Computed values

SnAg2SrS4 (space group #23) by r2SCAN meta-GGA -> mean electron mass 0.32 electron masses
Zn2Cu3Sc (space group #194) by r2SCAN meta-GGA -> theoretical band gap 0.00 eV
Mo4Gd2O15 (space group #2) by r2SCAN meta-GGA -> mean Bader charge (Gd) 2.30 e, mean Bader charge (Mo) 2.79 e, mean Bader charge (O) -1.05 e
MoV2Si6 (space group #21) by r2SCAN meta-GGA -> elastic constant (C44) 158 GPa, elastic constant (C55) 156 GPa, elastic constant (C66) 171 GPa
TaNb3V (space group C2/m) by r2SCAN meta-GGA -> electrons per atom (filled shells, Ta 5d) 3.9, band centre from the Fermi level (filled shells, Ta 5d) -1.76 eV, electrons per atom (filled shells, Nb 4d) 4.3, band centre from the Fermi level (filled shells, Nb 4d) -1.77 eV, electrons per atom (filled shells, V 3d) 3.8, band centre from the Fermi level (filled shells, V 3d) -1.48 eV
K6GeBr8 (space group #148) by r²SCAN+rVV10 -> electron mass (in the ab plane) 2.8 m_e, electron mass (along c) 2.2 m_e
FeCo2Al3 (space group P4/mmm) by r2SCAN meta-GGA -> log moment slope with log volume 2.54, hydrostatic bulk modulus 158 GPa
Ga5Rh6V (space group #65) by r2SCAN meta-GGA -> net moment 0.00 μB per atom
NbRb2Cl6 (space group #225) by r²SCAN+rVV10 (remark: elastically unstable) -> density 3.21 g/cm³
IrCoLa2 (space group #38) by r2SCAN meta-GGA -> shear modulus 21.8 GPa, Young's modulus 58.1 GPa, Poisson ratio 0.33, density 9.05 g/cm³, hydrostatic bulk modulus 56.2 GPa, universal anisotropy index 0.21
VSnNaO5 (space group #15) by r2SCAN meta-GGA -> volume 13.2 Å³ per atom
Cu3Mg (space group #139) by r2SCAN meta-GGA -> interband ε2 (0.5 eV) 31, interband ε2 (0.75 eV) 31, interband ε2 (1 eV) 12, interband ε2 (1.25 eV) 6.3, interband ε2 (1.5 eV) 3.9, interband ε2 (2 eV) 2.5
Ti5Pd6Zn (space group Immm) by r2SCAN meta-GGA -> mean Bader charge (Ti) 1.30 e, mean Bader charge (Pd) -1.12 e, mean Bader charge (Zn) 0.19 e
Au2Cu3Pd4 (space group #12) by r2SCAN meta-GGA -> mean interband ε2 from 800 to 2500 nm 38
Ce(SO4)2·4H2O (space group Fddd) by r²SCAN+rVV10 -> shear modulus 18.1 GPa, Young's modulus 49.1 GPa, Poisson ratio 0.35, density 3.00 g/cm³, hydrostatic bulk modulus 45.5 GPa, universal anisotropy index 4.6 [measured: Ce(SO4)2(H2O)4 (orthorhombic Pnma, second modification): density 2.952 g/cm³ (single crystal, X-ray density, yellow form, X-ray diffraction)]
Ga3CoSc8 (space group #186) by r2SCAN meta-GGA -> electrons per atom (filled shells, Sc 3d) 1.8, band centre from the Fermi level (filled shells, Sc 3d) -1.39 eV, electrons per atom (filled shells, Co 3d) 7.9, band centre from the Fermi level (filled shells, Co 3d) -1.69 eV, electrons per atom (filled shells, Ga 4s) 1.3, band centre from the Fermi level (filled shells, Ga 4s) -6.47 eV
DyPdSn (space group Pnma) by r2SCAN meta-GGA -> unscreened plasma energy of free electrons 3.82 eV, least unscreened plasma energy over polarisations 3.54 eV, lowest plasmon 13.82 eV, sunlight absorbed by an opaque piece 50 %, daylight through a 10 nm film 37 %, width of hyperbolic range 0.00 eV
CuAlSe2 (space group R3m) by r2SCAN meta-GGA -> bulk modulus 63 GPa [measured: CuAlSe2 (chalcopyrite, I-42d): bulk modulus 84 GPa]
AlCoFeSi (space group #47) by r2SCAN meta-GGA -> colour CIELAB (L*) 73, colour CIELAB (a*) 0.00, colour CIELAB (b*) 4, colour CIELAB (C*) 4
CoMn2 (space group #62) by r2SCAN meta-GGA -> mean Bader charge (Mn) 0.27 e, mean Bader charge (Co) -0.54 e
AlGa2Zn (space group #123) by r2SCAN meta-GGA -> width of hyperbolic range 0.00 eV, mean interband ε2 from 800 to 2500 nm 54
LuPS4 (space group #14) by r²SCAN+rVV10 shifted to the HSE06 gap -> refractive index at long wavelengths 2.31, electronic permittivity 5.35, refractive index at 589 nm 2.41, birefringence at long wavelengths 0.147, birefringence at 589 nm 0.173, Abbe number 19
NiCuCs2Cl6 (space group #139) by r²SCAN+U+rVV10 -> volume 24.7 Å³ per atom
HfCu2Te2S (space group #12) by r²SCAN shifted to the HSE06 gap -> refractive index at long wavelengths 3.25, electronic permittivity 10.6, refractive index at 589 nm 3.82, birefringence at long wavelengths 0.307, birefringence at 589 nm 0.494, onset of direct absorption at 1 per μm 1.21 eV